First-principles data

- Ti$_{4}$N in C2/m: r2SCAN meta-GGA net magnetization 0.0 μB per atom
- CaAg6Al6 in Immm: r2SCAN meta-GGA net magnetization 0.0 μB per atom
- SrLa2Mn6Ge6 in I4/mmm: r2SCAN meta-GGA net magnetization 0.0 μB per atom
- InNaK$_{2}$As$_{2}$ in Ibam: r2SCAN+rVV10 net magnetization 0.0 μB per atom
- pyrite-type MgSe$_{2}$: HSE06 hybrid DFT net magnetization 0.0 μB per atom
- Zr$_{4}$ON in I4$_{1}$md: r2SCAN meta-GGA net magnetization 0.0 μB per atom
- TmCuO2 in R-3m: HSE06 hybrid DFT (remark: 4f moments left out) net magnetization 0.0 μB per atom
- Y$_{2}$Na$_{2}$B$_{2}$TeO$_{10}$ in P2$_{1}$/c: r2SCAN+rVV10 net magnetization 0.0 μB per atom